Computed values

FePt2 (I4_1/amd, No. 141), (101) facet, 7.6 Å film; MEAM (force field); γ_surf 2.88 J m⁻²
CaIrGa4 (Pmma, No. 51), (001) facet, 13.8 Å film; HISS; vacuum work function 3.34 eV
Ag2SbTe2Se (Cmc2_1, No. 36), (010) facet, 10.8 Å film; LDA; DOS within ~0.2 eV of E_F 0.258 states/eV per atom
BaYb2NiO5 (Immm, No. 71), (100) facet, 3.7 Å film; optPBE-vdW (remark: 4f levels left out); EA 3.04 eV
KLi6IrO6 (R-3m, No. 166), neutral vacant O site, 28-atom cell; r²SCAN-L; DOS within ~0.4 eV of E_F 0.247 states/eV per atom; spin polarisation near the Fermi level -83.90 %; net μ_spin per cell 4 μB; largest local magnetic moment (spin contribution) 1.382 μB
BaMgAu2Ga (I-4m2), (100) surface, 4.4 Å film; PBEsol (remark: doubtful); DOS within ~0.2 eV of E_F 0.497 states/eV per atom
MnNiSn (F-43m, No. 216), (110) facet, 8.2 Å film; PBEsol; vacuum work function 4.39 eV
BaAg2In2 (P4/nmm, No. 129); r2SCAN; cell length a 4.841 angstrom; c 11.53 angstrom; density 7.165 g/cm^3; mean distance to the closest neighbouring atom 2.994 angstrom; shortest interatomic distance 2.794 angstrom
Sc6InS4 (P21/m), neutral In interstitial, 44-atom cell; BEEF-vdW; DOS within ~0.4 eV of E_F 0.610 states/eV per atom
CsZnAs (P-6m2, No. 187), (11-20) facet, 8.4 Å film; vdW-DF3-opt1; calculated direct band gap 1.076 eV
Y3Pb2Si2 (P-1, No. 2); r2SCAN; DOS within ~0.4 eV of E_F 0.431 states/eV per atom
ordered K0.5Na0.5HgBr3 (R-3, No. 148), (11-20) facet, 10.7 Å film; HSE06; EA 3.79 eV
CsCl-type YAl; r2SCAN; DOS within ~0.2 eV of E_F 0.329 states/eV per atom; mean magnitude of the group velocity on the Fermi surface 6.075 10⁵ m/s
YRuPbSi (P21/m); r²SCAN+rVV10; calculated band gap 0.00 eV
Sc2SiSe (R-3m, No. 166); r2SCAN; cell length a 3.846 angstrom; c 19.34 angstrom; density 3.961 g/cm^3; mean distance to the closest neighbouring atom 2.718 angstrom; shortest interatomic distance 2.692 angstrom
Sr2GaSbP (P21/m), (100) surface, 13.9 Å film; r2SCAN; mean distance to the closest neighbouring atom 2.654 angstrom; vertical distance between the film's topmost and bottommost nuclei 11.92 angstrom; shortest interatomic distance 2.291 angstrom
wadsleyite (Mg2SiO4) (Imma), Pt substituting for Si, 1 in 8; HISS (remark: doubtful); calculated max. energy gap near E_F 3.029 eV [experiment: undoped Mg2SiO4 (forsterite, Pnma): optical gap = 7.5 eV (single crystal, onset of absorption, possibly excitonic, band gap may be higher, optical transmission)]
ordered HgSe0.5Te0.5 (P-4m2, No. 115), Br incorporated on the Se sublattice, 1 in 8; SG4 (remark: doubtful: it includes the strain energy of another functional's geometry); substitutional energy -0.10 eV
Cs2ZrO3 (Cmcm); HSE06; calculated max. energy gap near E_F 5.406 eV; calculated energy gap between occupied and unoccupied states 5.406 eV
W2Mo3AlN6 (P3m1), neutral W vacancy (site 1 of 2), 48-atom cell; r2SCAN; DOS within ~0.4 eV of E_F 0.457 states/eV per atom
NbWMo6 (P4/mmm), neutral Nb vacancy, 32-atom cell, from the pure elements; r²SCAN+SOC; formation energy E_f 3.93 eV
Cs2PdS2 (Cmc2_1, No. 36), (010) facet, 12.5 Å film; PBEsol; E_vac − E_VBM 2.75 eV
Nb4Ru5Zn (P4/mmm, No. 123), (110) facet, 6.7 Å film; r2SCAN; DOS within ~0.2 eV of E_F 0.675 states/eV per atom
SbSeCl (P2_1/m, No. 11); DD-r²SCANH; calculated max. energy gap near E_F 1.604 eV; calculated energy gap between occupied and unoccupied states 1.604 eV